Computed values

SrV3O7 [Pmmn] was studied in r2SCAN+U, where its n(V 3d) per atom summed over filled states equals 3.0, its vanadium 3d band centre (filled states only, valence band top at zero) equals -3.56 eV, its n(O 2p) per atom summed over filled states equals 4.9 and its oxygen 2p band centre (filled states only, valence band top at zero) equals -4.03 eV.

the barium silver gold silicide Ba$_2$AgAu$_6$Si [R-3m, rhombohedral] was studied in r2SCAN, where its volume per atom equals 24.6 Å3/atom.

BHSe [C2/m, monoclinic] was studied in r2SCAN+rVV10, where its m$_e$*[010] equals 0.18 mₑ, its effective electron mass m*$_e$ (∥ [101]) equals 1.2 mₑ and its electron mass 23° off the c-axis equals 2.2 mₑ.

intermetallic CeAgPb [P6$_3$mc, hexagonal] was studied in r2SCAN, where its n(Pb 6s) per atom summed over filled states equals 1.5, its occupied Pb 6s band centre relative to E$_F$ equals -8.96 eV, its n(Pb 6p) per atom summed over filled states equals 3.1 and its occupied Pb 6p band centre relative to E$_F$ equals -1.98 eV.

Within r2SCAN, Ba4AlNbO8 [P21/c] is found to have a ΔH$_f$ of -3.15 eV per atom.

AgAs$_3$S$_5$ [C2/m, monoclinic] was studied in r2SCAN, where its m$_e$*[010] equals 0.17 mₑ, its electron mass in a direction 3° away from the perpendicular to the b–c plane equals 0.22 mₑ and its electron mass 3° off the c-axis equals 0.84 mₑ.

Within r2SCAN+rVV10, Ba$_2$HI$_2$F [P-4m2, tetragonal] is found to have a conduction-band effective mass of 0.54 mₑ.

TlInP2S6 [P-1] was studied in r2SCAN+rVV10, where its electron effective mass m$_e$* at 30° to [101] equals 0.67 mₑ, its electron effective mass m$_e$* at 6° to [10−1] equals 0.71 mₑ and its electron effective mass m* along a direction tilted 8° from the reciprocal axis b* equals 1.4 mₑ.